| formula | system | method | remark | activation enthalpy at 298 K relative to the separated reactants on the singlet surface [kJ mol⁻¹] |
|---|---|---|---|---|
| gas-phase reaction MoH2Cp2 + HOSiH2OSiH2OH → MoH(OSiH2OSiH2OH)Cp2 + H2 | path: direct proton transfer from the second OH; second reactant: a molecular model of a pair of neighbouring silanols; surface modeled: silica | PBE0-D3(BJ)//ωB97X-D3(BJ) | not checked against measurements | 150.9 |